{"formula": "gas-phase ligand exchange between WO(CH3)F3 and Al(CH3)3 to form WO(CH3)2F2 and Al(CH3)2F", "xc": "ωB97M-V//ωB97X-D3(BJ)", "remark": "not checked against measurements", "ΔH_r(T = 298 K) [kJ mol⁻¹]": -53.9, "free enthalpy of reaction Δ_rG at 100 °C and 1 bar [kJ mol⁻¹]": -54.8, "free enthalpy of reaction Δ_rG at 200 °C and 1 bar [kJ mol⁻¹]": -55.3, "free enthalpy of reaction Δ_rG at 300 °C and 1 bar [kJ mol⁻¹]": -55.9, "free enthalpy of reaction Δ_rG at 400 °C and 1 bar [kJ mol⁻¹]": -56.5}
{"formula": "gas-phase protolysis Sn(N(CH3)2)4 + HCl → Sn(N(CH3)2)3Cl + HN(CH3)2", "xc": "ωB97M-V//ωB97X-D3(BJ)", "ΔH_r(T = 298 K) [kJ mol⁻¹]": -96.8, "free enthalpy of reaction Δ_rG at 100 °C and 1 bar [kJ mol⁻¹]": -110.5, "free enthalpy of reaction Δ_rG at 200 °C and 1 bar [kJ mol⁻¹]": -114.5, "free enthalpy of reaction Δ_rG at 300 °C and 1 bar [kJ mol⁻¹]": -118.4, "free enthalpy of reaction Δ_rG at 400 °C and 1 bar [kJ mol⁻¹]": -122.2}
{"formula": "gas-phase protolytic ligand exchange between WBr5 and CH3CH(CH3)OH forming W(CH3CH(CH3)O)Br4 and HBr", "xc": "PBE0-D3(BJ)//ωB97X-D3(BJ)", "remark": "the same calculation in ωB97M-V missed its lab check on transition metals' reaction enthalpies; strong spin-orbit coupling is left out", "ΔH_r(T = 298 K) [kJ mol⁻¹]": -48.5}
{"formula": "Ta(CH3)2(NH2)Cl2 + NH3 → Ta(CH3)(NH2)2Cl2 + CH4 (gas-phase protonolysis)", "xc": "PW6B95-D3(BJ)//ωB97X-D3(BJ)", "remark": "the same calculation in ωB97M-V missed its lab check on transition metals' reaction enthalpies", "ΔH_r(T = 298 K) [kJ mol⁻¹]": -107.2}
{"formula": "homogeneous gas reaction in which MoI4 oxidatively adds HI to afford MoHI5", "xc": "r2SCAN-D4//ωB97X-D3(BJ)", "remark": "the same calculation in ωB97M-V missed its lab check on transition metals' reaction enthalpies", "ΔH_r(T = 298 K) [kJ mol⁻¹]": 79.2}
{"formula": "the gas-phase ligand exchange WOF4 + Al(C2H5)3 → WO(C2H5)F3 + Al(C2H5)2F", "xc": "PW6B95-D3(BJ)//ωB97X-D3(BJ)", "remark": "not checked against measurements", "ΔH_r(T = 298 K) [kJ mol⁻¹]": -79.4}
{"formula": "gas-phase ligand exchange Al(N(CH3)2)3 + Si2H6 → AlH(N(CH3)2)2 + CH3N(CH3)SiH2SiH3", "xc": "ωB97M-V//ωB97X-D3(BJ)", "remark": "not checked against measurements", "ΔH_r(T = 298 K) [kJ mol⁻¹]": 34.9, "free enthalpy of reaction Δ_rG at 100 °C and 1 bar [kJ mol⁻¹]": 20.4, "free enthalpy of reaction Δ_rG at 200 °C and 1 bar [kJ mol⁻¹]": 16.7, "free enthalpy of reaction Δ_rG at 300 °C and 1 bar [kJ mol⁻¹]": 13.0, "free enthalpy of reaction Δ_rG at 400 °C and 1 bar [kJ mol⁻¹]": 9.3}
{"formula": "gas-phase abstraction Co(Me-amd)2 + OH → Co(CH3NC(CH3)NCH2)(Me-amd) + H2O", "case": "Me-amd: N,N'-dimethylacetamidinate", "xc": "ωB97M-V//ωB97X-D3(BJ)", "remark": "this method missed its lab check on transition metals' reaction enthalpies; spin-contaminated", "ΔH_r(T = 298 K) [kJ mol⁻¹]": -136.4, "free enthalpy of reaction Δ_rG at 100 °C and 1 bar [kJ mol⁻¹]": -138.2, "free enthalpy of reaction Δ_rG at 200 °C and 1 bar [kJ mol⁻¹]": -138.6, "free enthalpy of reaction Δ_rG at 300 °C and 1 bar [kJ mol⁻¹]": -139.0, "free enthalpy of reaction Δ_rG at 400 °C and 1 bar [kJ mol⁻¹]": -139.3}
{"formula": "homogeneous gas reaction in which CuCl oxidatively adds GeH4 to afford CuH(GeH3)Cl", "xc": "PBE0-D3(BJ)//ωB97X-D3(BJ)", "remark": "the same calculation in ωB97M-V missed its lab check on transition metals' reaction enthalpies; a species has a lower, rearranged form; a species is a high-lying triplet, not what would really form", "ΔH_r(T = 298 K) [kJ mol⁻¹]": 156.1}
{"formula": "the gas-phase protolysis Ni(acac)2 + CH3CH(CH3)OH → Ni(CH3CH(CH3)O)(acac) + Hacac", "case": "Hacac: acetylacetone (enol), acac: acetylacetonate", "xc": "PBE0-D3(BJ)//ωB97X-D3(BJ)", "remark": "the same calculation in ωB97M-V missed its lab check on transition metals' reaction enthalpies; a ground state's spin is unsure", "ΔH_r(T = 298 K) [kJ mol⁻¹]": 96.8}
{"formula": "gas-phase conversion of Ti(N(CH3)2)4 to Ti(N(CH3)2)3(SiHCl2) by SiH2Cl2 with elimination of HN(CH3)2", "xc": "PW6B95-D3(BJ)//ωB97X-D3(BJ)", "remark": "not checked against measurements", "ΔH_r(T = 298 K) [kJ mol⁻¹]": 45.3}
{"formula": "gas-phase abstraction step [Cu(dmap)2] + CH3 → [Cu(CH3N(CH3)CH2C(CH3)O)(dmap)] + CH4", "case": "dmap: 1-dimethylamino-2-propoxide", "xc": "PBE0-D3(BJ)//ωB97X-D3(BJ)", "remark": "the same calculation in ωB97M-V missed its lab check on transition metals' reaction enthalpies", "ΔH_r(T = 298 K) [kJ mol⁻¹]": -141.8}
{"formula": "Ti(OH)2Cl2 + H2O → Ti(OH)3Cl + HCl (gas-phase protonolysis)", "xc": "PBE0-D3(BJ)//ωB97X-D3(BJ)", "remark": "the same calculation in ωB97M-V missed its lab check on transition metals' reaction enthalpies", "ΔH_r(T = 298 K) [kJ mol⁻¹]": 23.7}
{"formula": "vapour-phase ligand metathesis SiH(N(CH3)2)3 + SiH2Cl2 → SiCl(N(CH3)2)3 + SiH3Cl", "xc": "PBE0-D3(BJ)//ωB97X-D3(BJ)", "remark": "not checked against measurements", "ΔH_r(T = 298 K) [kJ mol⁻¹]": -25.0}
{"formula": "gas-phase oxidative addition MoHCp(CO)2 + CH4 → MoH2(CH3)Cp(CO)2", "xc": "PBE0-D3(BJ)//ωB97X-D3(BJ)", "remark": "the same calculation in ωB97M-V missed its lab check on transition metals' reaction enthalpies; the path may end in a higher isomer of the product", "ΔH_r(T = 298 K) [kJ mol⁻¹]": -15.1}
{"formula": "gas-phase ligand exchange Co(Me-amd)2 + SiH2Cl2 → Co(Me-amd)Cl + SiH2ClN(C(CH3)(NCH3))(CH3)", "case": "Me-amd: N,N'-dimethylacetamidinate", "xc": "r2SCAN-D4//ωB97X-D3(BJ)", "remark": "not checked against measurements", "ΔH_r(T = 298 K) [kJ mol⁻¹]": -22.3}
{"formula": "gas-phase protolysis Co(Me-amd)2 + HCOOH → Co(Me-amd)(HCOO) + HMe-amd", "case": "HMe-amd: N,N'-dimethylacetamidine, Me-amd: N,N'-dimethylacetamidinate", "xc": "PBE0-D3(BJ)//ωB97X-D3(BJ)", "remark": "the same calculation in ωB97M-V missed its lab check on transition metals' reaction enthalpies", "ΔH_r(T = 298 K) [kJ mol⁻¹]": -23.4}
{"formula": "CuI(g) + (CH3)3CNH2(g) → Cu((CH3)3CNH)(g) + HI(g)", "xc": "r2SCAN-D4//ωB97X-D3(BJ)", "remark": "the same calculation in ωB97M-V missed its lab check on transition metals' reaction enthalpies", "ΔH_r(T = 298 K) [kJ mol⁻¹]": 160.4}
{"formula": "gas-phase ligand exchange between RhHF5 and SiH4 to form RhH2F4 and SiH3F", "xc": "ωB97M-V//ωB97X-D3(BJ)", "remark": "not checked against measurements; a species has a lower, rearranged form; a species is a high-lying quartet, not what would really form", "ΔH_r(T = 298 K) [kJ mol⁻¹]": -204.5, "free enthalpy of reaction Δ_rG at 100 °C and 1 bar [kJ mol⁻¹]": -212.8, "free enthalpy of reaction Δ_rG at 200 °C and 1 bar [kJ mol⁻¹]": -215.5, "free enthalpy of reaction Δ_rG at 300 °C and 1 bar [kJ mol⁻¹]": -218.5, "free enthalpy of reaction Δ_rG at 400 °C and 1 bar [kJ mol⁻¹]": -221.6}
{"formula": "the gas-phase protolysis Ru(Me-amd)2(CO)2 + CH3OH → Ru(Me-amd)(CH3O)(CO)2 + HMe-amd", "case": "HMe-amd: N,N'-dimethylacetamidine, Me-amd: N,N'-dimethylacetamidinate", "xc": "r2SCAN-D4//ωB97X-D3(BJ) (ωB97X-V for some structures)", "remark": "the same calculation in ωB97M-V missed its lab check on transition metals' reaction enthalpies", "ΔH_r(T = 298 K) [kJ mol⁻¹]": 93.1}
{"formula": "gas-phase abstraction Ru(EtCp)(dmpd) + F → Ru(cyclo[C(CH2CH2)CHCHCHCH])(dmpd) + HF", "case": "dmpd: 2,4-dimethylpentadienyl", "xc": "PW6B95-D3(BJ)//ωB97X-D3(BJ)", "remark": "the same calculation in ωB97M-V missed its lab check on transition metals' reaction enthalpies", "ΔH_r(T = 298 K) [kJ mol⁻¹]": -92.6}
{"formula": "gas-phase ligand exchange AlH(CH3)2 + Si(CH3)3(N(CH3)2) → AlH(N(CH3)2)(CH3) + Si(CH3)4", "xc": "ωB97M-V//ωB97X-D3(BJ)", "remark": "not checked against measurements", "ΔH_r(T = 298 K) [kJ mol⁻¹]": -42.1, "free enthalpy of reaction Δ_rG at 100 °C and 1 bar [kJ mol⁻¹]": -31.2, "free enthalpy of reaction Δ_rG at 200 °C and 1 bar [kJ mol⁻¹]": -29.1, "free enthalpy of reaction Δ_rG at 300 °C and 1 bar [kJ mol⁻¹]": -27.1, "free enthalpy of reaction Δ_rG at 400 °C and 1 bar [kJ mol⁻¹]": -25.2}
{"formula": "NbH3F2 + H2 → NbH4F + HF (gas-phase protonolysis)", "xc": "ωB97M-V//ωB97X-D3(BJ)", "remark": "this method missed its lab check on transition metals' reaction enthalpies", "ΔH_r(T = 298 K) [kJ mol⁻¹]": 217.8, "free enthalpy of reaction Δ_rG at 100 °C and 1 bar [kJ mol⁻¹]": 205.3, "free enthalpy of reaction Δ_rG at 200 °C and 1 bar [kJ mol⁻¹]": 202.1, "free enthalpy of reaction Δ_rG at 300 °C and 1 bar [kJ mol⁻¹]": 199.0, "free enthalpy of reaction Δ_rG at 400 °C and 1 bar [kJ mol⁻¹]": 195.9}
{"formula": "gas-phase ligand exchange between NiCl2 and Al(C2H5)3 to form Ni(C2H5)Cl and Al(C2H5)2Cl", "xc": "PBE0-D3(BJ)//ωB97X-D3(BJ)", "remark": "not checked against measurements", "ΔH_r(T = 298 K) [kJ mol⁻¹]": -24.9}